* VWS4 in P-3m1, #164: r²SCAN+rVV10 electronic density of states near the Fermi level (within about 0.4 eV) 0.157 states/eV per atom, spin polarization near E_F -53.15 %, maximum local spin moment 0.957 μB
* GaCr2V2Se8 in Imm2, #44: DFT (r2SCAN) atomic volume 21.4 Å³/atom
* Ni2Ge in P63/mmc, Mo substituting for Ge, 25% Mo: DFT (PBEsol) electronic density of states near the Fermi level (within about 0.4 eV) 0.754 states/eV per atom
* BaSI(010) in C2/m, #12, thickness t = 6.4 Å: hybrid DFT (HSE06) specific surface energy 0.19 J/m^2
* Zn4PtLa5 in P4/mmm, #123: PET-OMAD-S (machine-learned potential) heat of formation -0.52 eV/atom
* Ni2IrLa(11-20) in R3m, #160, thickness t = 8.4 Å: DFT (PBEsol) electronic density of states near the Fermi level (within about 0.2 eV) 1.183 states/eV per atom
* WMoGeSi3 in P4mm, neutral Ge-on-Mo antisite, 24-atom cell: DFT (r2SCAN) electronic density of states near the Fermi level (within about 0.4 eV) 0.285 states/eV per atom
* ordered In0.8Al0.2As0.4Sb0.6(100) in Imm2, #44, thickness t = 6.6 Å: EV93 ionization energy 4.31 eV
* ilmenite NiTiO3 in R-3: BLYP (remark: not the ground state) theoretical max. energy gap near E_F 0.970 eV, theoretical E_LUMO − E_HOMO 0.970 eV
* ordered In0.5Al0.5As0.25Sb0.75(11-20) in P3m1, #156, thickness t = 11.0 Å: DFT (LDA) EA 4.12 eV
* CdPb3SeTe3(010) in Amm2, #38, thickness t = 8.8 Å: HISS ionization energy 5.10 eV
* NaKTeBr6 in P312, #149, neutral Na_i, relative to the pure elements, supercell of 27 atoms: hybrid DFT (HSE06) (remark: doubtful: it includes the strain energy of another functional's geometry) defect formation energy -1.32 eV
* ordered CuBS0.5Se1.5 in C2, #5, Te_S, sublattice concentration 1/4: DFT (LDA) (remark: doubtful: it includes the strain energy of another functional's geometry) substitution energy E_sub 1.72 eV
* Mn3Co4Si in I4/mmm, Ge substituting for Si, 1 in 4: DFT (PBEsol) substitution energy E_sub 0.82 eV
* SnIn2Ag12Au in P4mm, #99: DFT (PBEsol) electronic density of states near the Fermi level (within about 0.4 eV) 0.290 states/eV per atom
* La4Ba2Sb3O2(101) in I4/mmm, #139, thickness t = 14.5 Å: hybrid DFT (HSE06) (remark: doubtful: it includes the strain energy of another functional's geometry) specific surface energy 0.72 J/m^2
* PtCo2Ir(11-20) in R-3m, #166, thickness t = 7.9 Å: hybrid DFT (HSE06) (remark: doubtful: it includes the strain energy of another functional's geometry) specific surface energy 2.06 J/m^2
* ordered Cd0.2Hg0.8S(010) in Cm, #8, thickness t = 4.2 Å: hybrid DFT (HSE06) theoretical band-gap energy 2.19 eV
* HfTe4 in P4/mcc, (110) surface, 18.4 Å film: v2-sregTM E_vac − E_F 4.53 eV
* Mg3IrCu2 in P-3m1, (10-10) surface, 3.8 Å film: r²SCAN+SOC E_vac − E_F 3.09 eV
* arsenopyrite-type FeAsTe(010), thickness t = 6.0 Å: DFT (r2SCAN) ionization energy 5.17 eV
* Ni2PdCo(11-20) in R3m, #160, thickness t = 7.7 Å: DFT (r2SCAN) net spin moment 0.96 Bohr magnetons per atom
* Ti5V3C2N2 in Cm: r²SCAN+rVV10 heat of formation -1.04 eV/atom
* Zn4Hg2SeTe5 in Cm, #8: DFT (r2SCAN) theoretical max. energy gap near E_F 0.664 eV, theoretical E_LUMO − E_HOMO 0.664 eV
* CrLiBr4, neutral Cr_Li in a sheet, calculated in a cell of 36 atoms: DFT (r2SCAN) vertical height h between the lowest and highest atoms 3.215 Å, average outward displacement of the defect's nearest neighbors -0.026 Å, greatest distance moved by any host atom 0.167 Å
* Si7C5Ge2 in Imm2, #44, neutral Si_i, calculated in a cell of 28 atoms: DFT (r2SCAN) greatest distance moved by any host atom 0.886 Å
* HfNbMn2 in P4/mmm: DFT (r2SCAN) theoretical band-gap energy 0.00 eV
* CdAg2O4 in I41/a, #88: TASK theoretical band-gap energy 1.22 eV
* Y6BSe3S2(010) in C2/m, #12, thickness t = 17.6 Å: MVS E_vac − E_F 2.30 eV
* niobium(IV) oxide (NbO2) in P-1, #2: DFT (r2SCAN) unit-cell parameter a 5.118 Å, b 5.162 Å, lattice parameter c 5.439 Å, calculated density 5.424 g/cm^3, average nearest-neighbour interatomic distance 1.985 Å, shortest interatomic distance 1.948 Å [lab value: NbO2 (tetragonal, I41/a): density 5.9 g/cm³ (theoretical density)]
* Sn3Nb4(101) in I4/mmm, #139, thickness t = 7.0 Å: rev-vdW-DF2 electronic density of states near the Fermi level (within about 0.2 eV) 0.718 states/eV per atom
* ZnBeTe2(010) in Cm, #8, thickness t = 6.2 Å: HISS theoretical direct gap E_g,dir 2.686 eV